crystal, system, method, remark, average Br–Hf ICOHP of added Br bonded to 1 Hf [eV], "avg. Br-Hf bond order from ICOBI, added Br on 1 Hf"
initially bare monoclinic HfO2 (-111) surface at a HBr coverage of 5.3 nm⁻², 1.31 nm^2 surface supercell, r2SCAN+rVV10, "a rebuilt layer, which a real surface needn't reach; from a provisional projection", -3.31, 0.58